Computed values

Formula, System, Theory, Remark, Result
H_i in a-InGaZnO4, "structure 6, 168 atoms per cell", DD-PBE0 + transition-state theory with r2SCAN prefactors, "a learned potential made the glass; the activation energy is too high, to judge by measurements", "common logarithm of the defect's diffusion coefficient in cm² s⁻¹, charge state +1, 100 °C -19.8; common logarithm of the defect's diffusion coefficient in cm² s⁻¹, charge state +1, 200 °C -16.0; common logarithm of the defect's diffusion coefficient in cm² s⁻¹, charge state +1, 300 °C -13.5; common logarithm of the defect's diffusion coefficient in cm² s⁻¹, charge state +1, 400 °C -11.7"
hydrogen interstitial (H_i) in amorphous In-Ga oxide with In:Ga = 1:5, "structure 5, 180 atoms per cell", DD-PBE0 + transition-state theory with r2SCAN prefactors, "a learned potential made the glass; the activation energy is too high, to judge by measurements", "log10 D_eff [cm²/s] (T = 100 °C, EF = CBM, trapping at q = -1) -20.7; log10 D_eff [cm²/s] (T = 200 °C, EF = CBM, trapping at q = -1) -16.6; log10 D_eff [cm²/s] (T = 300 °C, EF = CBM, trapping at q = -1) -13.8; log10 D_eff [cm²/s] (T = 400 °C, EF = CBM, trapping at q = -1) -11.9"